DFT results

| crystal | space group | system | theory | remark | CBM effective mass [m_e] |
|---|---|---|---|---|---|
| Li2TaNbO6 | C2 | +1% biaxial strain in the (100) plane | r2SCAN | - | 2.40 |
| ordered HfSe1.5S0.5 | - | nanosheet, +0.8% uniaxial strain along a shortest lattice vector | PBEsol | - | 0.31 |
| Ba2ZrSnO6 | P4/mmm | - | vdW-DF-C09 | - | 0.29 |
| In3GaSe3S | P3m1 | - | r²SCAN+D3(BJ) | - | 0.14 |
| ordered Sc0.5In0.5N | Pmm2 | -1.5% biaxial strain in the (001) plane | PBEsol | - | 0.41 |
| ZnTiWO6 | Cm | -1% uniaxial strain along [100] | LDA | doubtful | 1.49 |
| aluminum vanadate (AlVO4) | Cmmm | - | PW91 | doubtful: the gap is so narrow that the bands may be inverted | 0.86 |
| YScIn2N4 | Pmm2 | +1.6% uniaxial strain along [100], other dimensions held | optB88-vdW | - | 0.17 |